First-principles data

Ba2 O6 Sr1 W1 (No. 148); DFT-HSE06; computed least direct gap 4.46 eV; computed band gap with spin-orbit coupling 4.44 eV; computed least direct gap with spin-orbit coupling 4.44 eV